First-principles data

Within PBEsol ΔSCF on r2SCAN+rVV10 geometries, a C atom (in C16H41HfN4; bonded to 2 H, N and C; one of 8 alike) of reacted Hf(NEt2)4 (turned into C16H41HfN4 (with H from the slab, on O)) on hydroxylated α-cristobalite SiO2(101) (single silanols, 4.9 OH/nm²) (coverage = 0.61/nm2) (remark: not checked against measurements; other products may be lower) is found to have a core-level C 1s binding-energy shift (relative to C bonded to 2 H, N and C in gaseous Hf(NEt2)4) of -0.21 eV.
Within r2SCAN ΔSCF on r2SCAN+rVV10 geometries, a C atom (bonded to H, C and N; C-C 1.36 Å, C-N 1.37 Å) of intact adsorbed imidazole on Ru(0001), with a quarter layer of O in hcp hollows (2×2) (coverage 0.99 per nm²) (remark: not checked against measurements; the hole is probably overscreened in this small cell) is found to have a core-level C 1s binding-energy shift (relative to C bonded to H, C and N in gaseous imidazole, 1.37 and 1.37 Å from its heavy neighbours, after adding the adsorbate-free surface's work function) of -0.22 eV and a final-state (screening) part of the C 1s shift (relative to C bonded to H, C and N in gaseous imidazole, 1.37 and 1.37 Å from its heavy neighbours, after adding the adsorbate-free surface's work function) of -2.07 eV.
A C atom (bonded to 2 O, and to 2 Mo of the surface) of intact adsorbed CO2 on half-monolayer (2×1) phase of O in triply coordinated sites on Mo(110) (coverage = 0.89/nm2) was studied in r2SCAN ΔSCF on r2SCAN+rVV10 geometries (remark: not checked against measurements), where its EB(C 1s) + Φ(adsorbate-free surface) − EB(C 1s of C bonded to 2 O in gas-phase CO2) equals -6.47 eV, its carbon 1s chemical shift (initial-state part, relative to carbon bonded to 2 O in CO2 vapour, after adding the work function of the surface without adsorbates) equals -1.08 eV and its core-hole relaxation component of the carbon 1s binding energy shift relative to C bonded to 2 O in an isolated CO2 molecule, vacuum-aligned by adding the work function of the adsorbate-free slab equals -5.39 eV.
Within HSE06 ΔSCF on r2SCAN+rVV10 geometries, a C atom (bonded to 3 H and Al) of intact adsorbed AlMe2(OiPr) on hydroxylated monoclinic HfO2 (-111) facet with 2.3 terminal OH and 2.3 μ-OH groups per nm² (coverage = 0.76/nm2) (remark: not checked against measurements) is found to have a C 1s CLS (reference: C bonded to 3 H and Al in AlMe2(OiPr) gas) of -1.70 eV.
A C atom (bonded to 3 H and S) of intact adsorbed MeSH on O-covered Ir(111) (0.25 ML, fcc sites, 2×2) (coverage = 0.98/nm2) was studied in PBEsol ΔSCF on r2SCAN+rVV10 geometries (remark: not checked against measurements), where its core-level C 1s binding-energy shift (relative to C bonded to 3 H and S in gaseous MeSH, after adding the adsorbate-free surface's work function) equals -1.14 eV.
A C atom (bonded to 3 H and C; one of 2 alike) of intact adsorbed SiH3(NEt2) on OH-terminated amorphous Al2O3 (7.2 OH nm⁻²) (coverage = 0.90/nm2) was studied in r2SCAN ΔSCF on r2SCAN+rVV10 geometries (remark: not checked against measurements; one small patch, and a learned potential made the glass; the surface is metastable, as it has a lower form), where its core-level C 1s binding-energy shift (relative to C bonded to 3 H and C in gaseous SiH3(NEt2)) equals -0.29 eV, its initial-state part of the C 1s shift (relative to C bonded to 3 H and C in gaseous SiH3(NEt2)) equals 0.50 eV and its final-state (screening) part of the C 1s shift (relative to C bonded to 3 H and C in gaseous SiH3(NEt2)) equals -0.79 eV.